Calculated properties

Compound  Symmetry  Method  Absolute value of eQV_zz/h at the copper nucleus [MHz]  Frequency of the uppermost Cu NQR line [MHz]
HfCuGe2  P4/nmm  r2SCAN  6.28  3.14